Simulation summary

Q: What does r2SCAN meta-GGA give for a chromium substitutional on zinc in zinc-blende ZnS (F$\bar{4}$3m, cubic) (minimum-energy configuration at every charge state) (remark: not checked against measurements)?
A: The isotropic principal value of the elastic dipole (positive if it expands the crystal) (charge -1, Fermi level at the valence band top) is 1.5 eV.

Task: estimate the DFT (PBEsol) result for a niobium substitutional on tantalum in B1 TaC (remark: not checked against measurements).
Answer: isotropic principal value of the elastic dipole (positive if it expands the crystal) 0.4 eV

Task: estimate the HSE06 hybrid DFT result for a tin–phosphorus defect pair (Sn$_{Ge}$–P$_{Ge}$) in Ge-I (minimum-energy configuration at every charge state).
Answer: isotropic principal value of the elastic dipole (positive if it expands the crystal) (charge +1, Fermi level at the valence band top) 3.1 eV

Task: estimate the DD-r2SCAN result for a gallium substitutional on phosphorus in zinc-blende InP (minimum-energy configuration at every charge state) (remark: the same atoms are lower as another defect; the spin is unsure).
Answer: isotropic principal value of the elastic dipole (positive if it expands the crystal) (charge +1, Fermi level at the valence band top) 5.3 eV

Q: What does HSE06 hybrid DFT give for a rhodium interstitial defect in zinc-blende GaAs (minimum-energy configuration at every charge state)?
A: The isotropic principal value of the elastic dipole (positive if it expands the crystal) (charge +1, Fermi level at the valence band top) is 4.5 eV.

Q: What does r2SCAN meta-GGA give for interstitial Ca in zinc-blende GaP (F-43m) (in the lowest form on its migration path) (remark: not checked against measurements)?
A: The isotropic principal value of the elastic dipole (positive if it expands the crystal) (charge +2, Fermi level at the valence band top) is 15.1 eV.

Task: estimate the DFT (PBEsol) result for germanium on a lattice site in face-centered cubic Co (remark: the same calculation in RPBE missed its lab check).
Answer: isotropic principal value of the elastic dipole (positive if it expands the crystal) 2.7 eV

Task: estimate the RPBE result for cadmium on a lattice site in bcc Fe (remark: this method missed its lab check).
Answer: isotropic principal value of the elastic dipole (positive if it expands the crystal) 12.8 eV